Simulation summary

Compound & Case & Method & Remark & Result \\
\hline
CH$_{2}$OH(ads) → CH$_{2}$(ads) + OH(ads) on Mo(111) & - & r²SCAN+rVV10//rev-vdW-DF2 & the same calculation in rev-vdW-DF2 missed its lab check & intrinsic activation energy of the surface step, from the adsorbed reactant 0.44 eV \\
reaction Ir(MeCp)(cod)* → Ir(cyclo[C(CH2)CHCHCHCH])(cod)* + H* on Ir(211) & cod: 1,5-cyclooctadiene & r²SCAN+rVV10//rev-vdW-DF2 & the same calculation in rev-vdW-DF2 missed its lab check & intrinsic activation energy of the surface step, from the adsorbed reactant 0.44 eV; E$_{TS}$ − E(gas-phase reactant) -4.63 eV \\
dissociation of adsorbed Mo(C$_{6}$H$_{6}$)$_{2}$ into adsorbed Mo(C$_{6}$H$_{6}$) and C$_{6}$H$_{6}$ on the Si-terminated (112) surface of tetragonal MoSi$_{2}$ & - & rev-vdW-DF2 & this method missed its lab check; the path may rise further; only an estimate, as no saddle converged & intrinsic activation energy of the surface step, from the adsorbed reactant 2.11 eV; E$_{TS}$ − E(gas-phase reactant) 1.04 eV \\
the reaction Al(Me-amd)(CH3)* → Al(CH3)* + Me-amd* on Al-terminated θ-CuAl2(001) & Me-amd: N,N'-dimethylacetamidinate & RPBE//rev-vdW-DF2 & - & intrinsic activation energy of the surface step, from the adsorbed reactant 0.29 eV \\
reaction chain-C6* → CCCCC* + C* on Si-terminated C54-TiSi2(111) & chain-C6: a chain of bare carbon atoms & RPBE//rev-vdW-DF2 & the surface itself rearranges & intrinsic activation energy of the surface step, from the adsorbed reactant 1.43 eV \\
hydrogen transfer from adsorbed Ta(NH)F$_{4}$ to the N-terminated ε-TaN(10-11) surface to form adsorbed TaNF$_{4}$ & - & rev-vdW-DF2 & this method missed its lab check & intrinsic activation energy of the surface step, from the adsorbed reactant 0.95 eV \\
CH$_{3}$CCHCCH$_{2}$(ads) → CH$_{2}$CCHCCH$_{2}$(ads) + H(ads) on NiSi(111) with mixed Ni/Si termination & - & optB88-vdW//rev-vdW-DF2 & the same calculation in rev-vdW-DF2 missed its lab check & intrinsic activation energy of the surface step, from the adsorbed reactant 1.07 eV \\
the reaction CH2* → CH* + H* on Si-terminated CoSi2(111) & - & RPBE//rev-vdW-DF2 & - & intrinsic activation energy of the surface step, from the adsorbed reactant 1.68 eV \\
H$_{2}$_ads → 2 H_ads on Rh(111) (CO precoverage = 9.9 nm⁻²) & lateral cell area: 1.01 nm² & RPBE//rev-vdW-DF2 & the reactant is unbound in this method, so this means little & intrinsic activation energy of the surface step, from the adsorbed reactant 0.11 eV \\
the reaction CH3C* → CH3* + C* on Al/Rh-terminated RhAl(110) & - & rev-vdW-DF2 & this method missed its lab check & intrinsic activation energy of the surface step, from the adsorbed reactant 1.98 eV \\
reaction W(cyclo[CCHCHCHCH])(Cp)* → W(Cp)* + cyclo[CCHCHCHCH]* on W(110) & - & optB88-vdW//rev-vdW-DF2 & the same calculation in rev-vdW-DF2 missed its lab check & intrinsic activation energy of the surface step, from the adsorbed reactant 0.93 eV \\
acac* → CH$_{3}$C(O)CHC(CH$_{2}$)O* + H* on the Ru(0001) surface & acac: acetylacetonate & optB88-vdW//rev-vdW-DF2 & the same calculation in rev-vdW-DF2 missed its lab check & intrinsic activation energy of the surface step, from the adsorbed reactant 0.34 eV \\
N$_{2}$H$_{4}$* dissociation to 2 NH$_{2}$* on the Hf/N termination of HfN(100) & - & rev-vdW-DF2 & this method missed its lab check; the program warned about an electronic state & intrinsic activation energy of the surface step, from the adsorbed reactant 0.23 eV; E$_{TS}$ − E(gas-phase reactant) -1.21 eV \\
IrF$_{3}$(ads) → IrF$_{2}$(ads) + F(ads) on IrAl(110) with mixed Al/Ir termination & - & optB88-vdW//rev-vdW-DF2 & the same calculation in rev-vdW-DF2 missed its lab check; further bonds break past the saddle & intrinsic activation energy of the surface step, from the adsorbed reactant 0.51 eV \\
scission of CH$_{3}$OH* into CH$_{2}$OH* and H* on the (011) face of PtSi terminated by Si (axes b < a < c) & - & optB88-vdW//rev-vdW-DF2 & the same calculation in rev-vdW-DF2 missed its lab check & intrinsic activation energy of the surface step, from the adsorbed reactant 1.47 eV; E$_{TS}$ − E(gas-phase reactant) 0.66 eV \\
decomposition of C$_{2}$H$_{5}$* to CH$_{3}$CH* and H* on the Sc/Si-terminated (010) surface of ScSi indexed with c < a < b & - & RPBE//rev-vdW-DF2 & - & intrinsic activation energy of the surface step, from the adsorbed reactant 1.74 eV \\
SiCl$_{2}$SiCl$_{3}$(ads) → SiCl$_{3}$(ads) + SiCl$_{2}$(ads) on NiSi$_{2}$(111) with Si termination & - & r²SCAN+rVV10//rev-vdW-DF2 & the same calculation in rev-vdW-DF2 missed its lab check; further bonds break past the saddle & intrinsic activation energy of the surface step, from the adsorbed reactant 0.72 eV \\
CH$_{3}$C(CH)(CH$_{3}$)NH$_{2}$(ads) → CH$_{3}$C(CH)CH$_{3}$(ads) + NH$_{2}$(ads) on Cu(111) & - & RPBE//rev-vdW-DF2 & - & intrinsic activation energy of the surface step, from the adsorbed reactant 1.15 eV \\
Ti(NH$_{2}$)I$_{2}$(ads) → Ti(NH)I$_{2}$(ads) + H(ads) on TiN(100) with mixed N/Ti termination & - & optB88-vdW//rev-vdW-DF2 & the same calculation in rev-vdW-DF2 missed its lab check & intrinsic activation energy of the surface step, from the adsorbed reactant 1.01 eV \\
reaction Ti(N(CH3)2)4* → Ti(CH3NCH2)(N(CH3)2)3* + H* on Al-terminated Al3Ti(110) & - & r²SCAN+rVV10//rev-vdW-DF2 & the same calculation in rev-vdW-DF2 missed its lab check; the barrier may be too low, as DFT didn't follow the whole path & intrinsic activation energy of the surface step, from the adsorbed reactant 1.39 eV; E$_{TS}$ − E(gas-phase reactant) -0.31 eV \\
decomposition of surface-bound CH$_{2}$CH$_{2}$OH to surface-bound CH$_{2}$CHOH and hydrogen adatom on Pt(111) & - & RPBE//rev-vdW-DF2 & - & intrinsic activation energy of the surface step, from the adsorbed reactant 0.46 eV \\
the reaction Ni(CH3CH(CH2)CH3)Cl* → Ni(CH3C(CH2)CH3)Cl* + H* on Al/Ni-terminated NiAl(110) & - & rev-vdW-DF2 & this method missed its lab check; the barrier may be too low, as DFT didn't follow the whole path & intrinsic activation energy of the surface step, from the adsorbed reactant 0.43 eV \\
the reaction CH2NH2* → CH2* + NH2* on Ni(111) & - & r²SCAN+rVV10//rev-vdW-DF2 & the same calculation in rev-vdW-DF2 missed its lab check & intrinsic activation energy of the surface step, from the adsorbed reactant 1.02 eV \\
the reaction Al(CH3)ClI* → Al(CH3)Cl* + I* on Al-terminated Al3Ta(110) & - & r²SCAN+rVV10//rev-vdW-DF2 & the same calculation in rev-vdW-DF2 missed its lab check & intrinsic activation energy of the surface step, from the adsorbed reactant 0.40 eV; E$_{TS}$ − E(gas-phase reactant) -1.83 eV \\
reaction Mo(CO)* → Mo* + CO* on Si-terminated Mo$_{5}$Si$_{3}$(110) & - & optB88-vdW//rev-vdW-DF2 & the same calculation in rev-vdW-DF2 missed its lab check & intrinsic activation energy of the surface step, from the adsorbed reactant 1.30 eV \\